Crystal	Symmetry	Method	Calculated bandgap [eV]
LiMoN2	R3m	r²SCAN+rVV10	0.00